Q: What does optB88-vdW//rev-vdW-DF2 give for the reaction Ru(EtCp)2* + H* → Ru(EtCp)* + EtCpH* on Ru(10-15) (EtCpH: 1-ethylcyclopentadiene) (remark: this method puts whole depositions too far uphill)?
A: The ΔE of reaction with adsorbates at infinite separation is -2.13 eV.

Q: What does HSE06-D3(BJ)//r2SCAN+rVV10 give for the reaction O-SiMe2(NMe2)* → O-SiHMe2* + MeN=CH2 (β-hydride elimination; following O-H* + SiMe2(NMe2)2 → O-SiMe2(NMe2)* + HNMe2; the grafted Si is bonded to one O of the surface) on SiO2(101) surface (α-cristobalite) bearing 4.9 OH/nm² as single silanols (1.63 nm² cell) (remark: not checked against measurements)?
A: The ΔE_rxn (separated products) is 2.40 eV, the reaction energy to the adsorbed products, before desorption is 2.13 eV and the energy needed to release the adsorbed product into the gas phase is 0.27 eV.